Simulation summary

| Crystal | Symmetry | Case | Functional | Remark | Result |
|---|---|---|---|---|---|
| a-InZnO (In:Zn = 1:3) | - | Zn atom (neighbours O at 1.90, 1.99 and 2.05 Å; nearest metal Zn at 2.66 Å; 2.17 Å from the defect) with the most spin in its sphere at an O vacancy (charge +1; the missing O was bonded to 1 In and 3 Zn; nearest metals Zn at 2.0 Å, Zn at 2.2 Å, In at 2.4 Å, Zn at 2.8 Å and Zn at 3.4 Å) | r²SCAN | not checked against measurements; a learned potential made the glass; it may ionize in a larger cell; the isotropic part lacks core polarization; this form is never the stable one in HSE06 | isotropic ⁶⁷Zn hyperfine coupling 293 MHz; principal ⁶⁷Zn hyperfine value (smallest in size) 285 MHz; principal ⁶⁷Zn hyperfine value (middle in size) 285 MHz; principal ⁶⁷Zn hyperfine value (largest in size) 310 MHz |
| SiClF3* → SiClF2* + F* on the Si-terminated CoSi2(111) surface | - | - | rev-vdW-DF2 | - | Si-F distance in the transition state (breaking bond) 1.71 Å; magnitude of the transition state's imaginary frequency (rigid slab) 146 cm-1; net Bader charge on the adsorbate in the transition state -0.37 e; zero-point correction to the forward barrier -0.04 eV |
| gas-phase dissociative ionization e⁻ + Ir(hfac)(C2H4)2 → Ir(hfac)(C2H4) + C2H4⁺ + 2 e⁻ | - | hfac: hexafluoroacetylacetonato | B2GP-PLYP-D3(BJ)//ωB97X-D3(BJ) | not checked against measurements | thermochemical threshold energy at 0 K 12.85 eV |
| non-crystalline Al2O3 with 7.2 surface OH groups per square nanometer | - | reaction O-H* + MoOCl4 → O-MoOCl3* + HCl at a full inhibitor layer of bis(dimethylamino)dimethylsilane (bound by SiMe2(NMe2)2 + H* → SiC4H12N* + C2H7N; 1.8 per nm²), 1.11 nm² supercell | HSE06-D3(BJ)//r2SCAN+rVV10 | not checked against measurements; one patch of a glass that a learned potential made; the slab has a lower form | reaction energy (from the separated reactants to the separated products) -0.64 eV |
| gas-phase oxidative addition WCp2 + H2O → WHCp2(OH) | - | - | ωB97X-D3(BJ) | - | Hirshfeld charge on the W in the product 0.32 e |
| TiSi2 | Fddd | C54 structure, axes b < a < c, in tension along [110], other stresses relaxed | GGA-PBEsol | not checked against measurements | engineering tensile strain at the peak stress 19.7 % |
| gas-phase reaction MoCpMe(CO)3 + H2 → MoHMe(CO)3 + CpH | - | - | r2SCAN-D4//PBE0-D3(BJ) | not checked against measurements; the saddle lies below the separated products; oxidative addition wasn't searched | activation enthalpy at 298 K (one step, from separated reactants) 227.7 kJ/mol |
| amorphous SiO2 with 4.1 OH per nm² | - | etch step (*O)2SiF2 + HF(g) → (*O)SiF3 + *OH (HF breaking the Si-O back bond; once the site has reacted with 1 HF), at a site where one Si atom starts bonded to F at 1.57, F at 1.58, O at 1.59, O at 1.61 Å, 1.45 nm² cell | rev-vdW-DF2//r2SCAN+rVV10 | r2SCAN+rVV10 missed its lab check on barriers; one patch of a glass that a learned potential made; one site of one small amorphous model; the surface is metastable, as it has a lower form | activation barrier (from the adsorbed state) 1.32 eV; transition-state energy (relative to the separated reactants) 0.71 eV; reverse barrier 1.34 eV |
| gaseous RuBr(CO)2 | - | name: bromodicarbonylruthenium | ωB97M-V//ωB97X-D3(BJ) | not checked against measurements | vertical ionization energy 9.29 eV; adiabatic ionization energy 8.58 eV; vertical electron affinity 2.38 eV; anion vertical detachment energy 2.81 eV |
| amorphous Ga-Zn oxide (Ga:Zn = 2:1) | - | O atom (bonded to 1 Ga and 2 Zn; 3.50 Å from the defect) at interstitial H (charge -1; as H on metal; nearest metals Ga at 1.6 Å, Zn at 1.8 Å, Ga at 2.9 Å, Ga at 3.2 Å and Zn at 3.2 Å) | r²SCAN | such values missed their lab check; a learned potential made the glass; usually not the lowest form at this charge; includes a lasting rearrangement of the glass | quadrupole coupling C_Q of ¹⁷O 3.61 MHz; field-gradient asymmetry η 0.87 |
| hexagonal La2O3 | P-3m1 | Al on La's site, net spin 1 μB at charge +1 and 0 μB at charge 0 | r²SCAN | such values missed their lab check | effective phonon energy (charge +1, along the +1/0 configuration coordinate) 17 meV; relaxation energy (charge 0, from the geometry of charge +1) 0.90 eV; Huang Rhys factor (charge 0, from the geometry of charge +1) 30; effective phonon energy (charge 0, along the +1/0 configuration coordinate) 23 meV; emission width at 0 K (electron capture at charge +1) 0.45 eV |
| Hf0.5Zr0.5O2 (polar orthorhombic Pca2₁) doped with Sc on 6.25% of the cation sublattice and charge-balanced by vacancies on 1.56% of O sites | - | (001) film, εxx = εyy = -2%, single SQS cell (Hf15Zr15Sc2O63) | r2SCAN+rVV10 | - | effective coordination number of O 3.4; mean bond length of O 2.118 Å |
| CH2C(O)CO adsorbed on the Cu(111) surface | - | - | optB88-vdW//rev-vdW-DF2 | the same calculation in rev-vdW-DF2 missed its lab check | formation energy (against CH4(g), H2O(g) and H2(g)) 5.18 eV |
| T-phase (P42/nmc) ZrO2 (110) film with 6 layers of metal ions and vacuum on both sides | - | orientation given for a 3.6 × 3.6 × 5.2 Å bulk cell, each surface carrying 1 adsorbed NH3 per 26 Å² | r2SCAN+rVV10 | not checked against measurements; it may have no barrier to the lower form; only metastable | surface energy (mean of both faces, relative to the crystal and free NH3 at 0 K) 1.40 J/m2; energy relative to the bulk monoclinic (P21/c) phase and free NH3 at 0 K 445.3 meV per cation; energy change from the bare film (per NH3 taken up, negative if favorable) -1.222 eV; energy above the lowest structure found for this film 115 meV per cation |
| monoclinic indium gallium zinc oxide (InGaZnO4) | P2/m | Be interstitial (Be_i), ordered cation arrangement, most stable configuration along its hopping path | HSE | a rival form or path lies close; not checked against measurements | lowest principal value of the elastic dipole (positive if it expands the crystal) (charge +2, Fermi level at the valence band top) -3.5 eV; middle principal value of the elastic dipole (positive if it expands the crystal) (charge +2, Fermi level at the valence band top) 3.2 eV; highest principal value of the elastic dipole (positive if it expands the crystal) (charge +2, Fermi level at the valence band top) 22.8 eV |
| detachment of the C(CH2CH2)CHCHCHCH ring from Ru(cyclo[C(CH2CH2)CHCHCHCH])* on Ru(10-11), with both the ring and Ru remaining adsorbed | - | - | rev-vdW-DF2 | DFT didn't follow the whole path | Ru-C distance in the transition state (breaking bond) 3.04 Å; magnitude of the transition state's imaginary frequency (rigid slab) 90 cm-1; net Bader charge on the adsorbate in the transition state -0.79 e; zero-point correction to the forward barrier -0.11 eV |
| CCNH2 adsorbed on the Co(0001) surface | - | - | r2SCAN+rVV10//rev-vdW-DF2 | the same calculation in rev-vdW-DF2 missed its lab check | formation energy (against CH4(g), NH3(g) and H2(g)) 3.29 eV |
| W (110), bare | - | reaction HfCp(NMe2)3 → Hf(C5H5)(NMe2)2* + NMe2* (HfCp(NMe2)3 = (cyclopentadienyl)tris(dimethylamido)hafnium) at a full inhibitor layer of methanesulfonic acid (bound by MeSO3H → CH3SO3* + ½ H2; 6.1 per nm²), less one molecule per cell,, 1.48 nm² supercell, gas pressure 10 Pa | transition-state theory on optB88-vdW//r2SCAN+rVV10 | not checked against measurements; a lower path may exist; from a constrained structure, not a true saddle; the inhibitors move aside, over an unknown barrier; with estimated vibrations | log10 of the rate constant of the reaction from the adsorbed state in s⁻¹ (250 °C) -50.3 |
| HCOOH* dissociation into HCO* and OH* on Ir(211) | - | - | harmonic transition-state theory on RPBE//rev-vdW-DF2 | - | log10 of the forward rate constant in s⁻¹ (200 °C) 4.6; log10 of the forward rate constant in s⁻¹ (300 °C) 5.9; log10 of the forward rate constant in s⁻¹ (400 °C) 6.8; log10 of the backward rate constant in s⁻¹ (300 °C, per site at unit coverages) -0.8; log10 of the reaction probability per collision from the gas (300 °C) -6.8 |
| gas-phase reaction e + SiH2(OSiH3) → SiH(OSiH3) + H⁺ + 2e | - | - | r2SCAN-D4//ωB97X-D3(BJ) | not checked against measurements | thermochemical threshold energy at 0 K 16.29 eV |
| TMIn on the bare GaAs(110) surface | - | undissociated, 0.74 molecules/nm² | RPBE-D3//r2SCAN+rVV10 | the same calculation in r2SCAN+rVV10 missed its lab check; partly dissociated, with a bond stretched by over 18%; at best metastable, as a reacted form is lower in r2SCAN+rVV10 | adsorption energy (negative if bound) -1.14 eV |
| layered hexagonal (held flat) Al0.67Sc0.33N with Be on 12.5% of the cation sites and compensating vacancies on 4.17% of the N sites | - | stress-free, one quasi-random Al26Sc16Be6N46 cell | HSE06 on r2SCAN+rVV10 geometries | not checked against measurements | highest filled level relative to the wurtzite phase's (aligned at the anions) 0.88 eV; lowest empty level relative to the wurtzite phase's (aligned at the anions) -0.01 eV |
| Si(100)-(2×1):H with one H per dimer atom | - | reaction Si-H* + MoCl5 → Si-MoCl4* + HCl at a full inhibitor layer of butylphosphonic acid (bound by BuPO3H2 + H* → PC4H10O3* + H2; 5.1 per nm²), 1.18 nm² supercell | optB88-vdW//r2SCAN+rVV10 | not checked against measurements; a surface atom is drawn up, over an unknown barrier; from a constrained structure, not a true saddle; its electronic state is in doubt; other bonds change too | transition-state energy (relative to the separated reactants) 3.21 eV; activation barrier (from the adsorbed state) 4.03 eV; shift of the transition-state energy by the inhibitor (inhibited less uninhibited surface, each at its best site) 3.26 eV |
| unsupported 8-cation-layer slab model of the (110) surface of cubic fluorite CeO2 (Fm-3m) | - | 2 added O (peroxo) per side per 42 Å² cell | one-shot HSE06 on r2SCAN+rVV10 orbitals and geometries | not checked against measurements; one-shot gaps come out too wide in this compound; the k-mesh can miss a band edge | electron affinity (mean of both faces) 2.86 eV; theoretical band gap (counting any surface states) 3.72 eV |
| antipolar orthorhombic (Pbca) Hf0.5Zr0.5O2 doped with 6.25 cat.% Y, charge-compensated by oxygen vacancies on 1.56% of the O sites | - | -3% biaxial strain relative to the polar phase's (001) plane, lowest-energy orientation for this phase, one Hf15Zr15Y2O63 SQS cell | r2SCAN+rVV10 | - | effective coordination number of O 3.4; mean bond length of O 2.135 Å |
| gas-phase reaction Si(CH3)3(OCH3) + Si(CH3)(OSiH3)3 → Si(CH3)4 + Si(OCH3)(OSiH3)3 | - | second reactant: a molecular model of a methyl; surface modeled: a low-k organosilicate | r2SCAN-D4//ωB97X-D3(BJ) | not checked against measurements | activation enthalpy at 298 K (from separated reactants, singlet path) 222.4 kJ/mol |
| Ge | Fd-3m | Al on Ge's site at the coherent twin boundary on (111), charge -1 | HSE06 on r2SCAN geometries (VASP) | not checked against measurements | segregation energy (on the site nearest the fault plane, negative if bound) 0.005 eV; segregation energy (on the lowest site near the fault, negative if bound) -0.002 eV |
| aqueous cleavage of the Si-P bond of SiH2(OH)-PH2 (a cluster model of phosphorus-doped silicon) by HF2⁻ | - | 1 M etchant, 3 more waters treated explicitly, associative channel | LC-ωPBE-D3(BJ)/SMD//B3LYP-D4 | this method missed its lab check; rough, as its top isn't a saddle | Gibbs energy barrier at 25 °C (largest rise from the reactants or any minimum reached first) 48.0 kJ/mol; log10 of the Eyring rate per bond in s⁻¹ (25 °C, 1 mol/L of etchant) 4.4 |
| η2-CuAl | - | Fuchs–Sondheimer p = 0, no grain-boundary scattering, averaged over orientations | r2SCAN + a Boltzmann size-effect model | not checked against measurements; its bulk resistivity comes from a calculation that missed its lab check | square-wire resistivity at 295 K (5 nm wide) 30.3 μΩ cm; square-wire resistivity at 295 K (10 nm wide) 17.6 μΩ cm; square-wire resistivity at 295 K (20 nm wide) 11.1 μΩ cm; square-wire resistivity at 295 K (50 nm wide) 7.21 μΩ cm |
| cubic BAs | F-43m | under (111)[11-2] shear, all other stress components relaxed | r²SCAN | - | shear modulus (at small strain) 123 GPa |
| a-In–Ga–Zn–O with cation ratio In:Ga:Zn = 4:1:1 | - | In atom (bonded to 6 O at 2.08 to 2.33 Å), melt-quench model no. 1, without defects | r2SCAN with semicore states | such values missed their lab check, which had only other elements; a learned potential made the glass | quadrupole coupling C_Q of ¹¹⁵In -194 MHz |
| cyclo[C(CHCH2)CHCHCHCHCH]* + O* → cyclo[C(CHCH)CHCHCHCHCH]* + OH* on Mo(321) | - | - | RPBE//rev-vdW-DF2 | - | activation barrier from the separately adsorbed reactants 1.62 eV |